First-principles data

r2SCAN+rVV10 run on cubic antiperovskite Mg₃SbN finished: formation energy from the elements = -0.78 eV atom⁻¹
r2SCAN+U run on KScV₃O₅ in Pm, #6 finished: formation energy from the elements = -2.49 eV atom⁻¹
r2SCAN+U run on LiAlCrVO₇ in P1, #1 finished: atomic volume = 11.0 A^3/atom
r²SCAN run on Ga₃AlO₆ in Cm, #8 finished: formation energy from the elements = -2.39 eV atom⁻¹
r2SCAN+rVV10 run on Cr₂CClF in P3m1, #156 finished: atomic volume = 12.6 A^3/atom
r²SCAN run on Cs2LiCuCl4 in C2 finished: formation energy from the elements = -1.81 eV atom⁻¹
GGA-PBE run on Y₂Mn₃Fe in C2/m, #12 finished: magnetic moment = 0.57 μB/atom
r²SCAN run on GaRuO₄ in I4₁md, #109 finished: calculated density = 6.30 g/cm3, energy relative to competing phases = 4 meV atom⁻¹, energy of cohesion = 4.88 eV atom⁻¹
r²SCAN run on ScBe5 in P6/mmm finished: calculated band gap = 0.00 eV
r2SCAN linear response run on La₂Cu₂O₅ in C2/c, #15 finished: width of the magnon spectrum calculated by linear response = 414 meV, linear-response Curie–Weiss temperature ΘCW = -286 K, magnon velocity vm calculated by the linear-response method = 166.7 km/s, mean-field Néel temperature T_N from linear-response theory = 434 K
r2SCAN+D4 run on PH₃S in R3m, #160 finished: calculated density = 1.67 g/cm3, energy relative to competing phases = -19 meV atom⁻¹
r²SCAN run on Gd₃ZrAs₄ in Pm3̄m, #221 finished: magnetic moment = 0.00 μB/atom